Computed values

(010) orthorhombic Be3Mo2B2 surface (space group Cmmm, #65)
functional: the study of adsorption in HSE06 (starting from r2SCAN's structures)
remark: on one of two sides that nearly tie
adsorption energy of CO by HSE06: -1.254 eV